DFT results

At the HSE06 level, Si migration along the Si⁰–Si²⁺–O path at the Si(001)/SiO2 interface under +1.4% strain (model B, entry 46, Si–Si = 2.34 Å, ∠Si–O–Si = 150°) shows a formation energy with respect to the atom in crystalline silicon of 4.55 eV, an energy difference for the hop (final minus initial) of -0.860 eV and a diffusion barrier of 0.361 eV.

According to PET-MAD (a learned potential), As diffusion via Si¹⁺–Si¹⁺–O at the Si(111)/SiO2 interface (model A, entry 35, d(Si–Si) = 2.37 Å, ∠Si–O–Si = 139°) at strain ε = +0.4% has a formation energy with respect to the atom in crystalline silicon of 1.98 eV and an energy difference for the hop (final minus initial) of 2.53 eV.

At the PET-MAD (a learned potential) level, germanium diffusion via O-Si⁴⁺-O around site 47 (Si-O-Si bond angles of 126° and 124°) in +4.0%-strained amorphous SiO2 in the presence of an O vacancy shows a formation energy with respect to the atom in crystalline silicon of 2.86 eV and an energy difference for the hop (final minus initial) of 1.57 eV.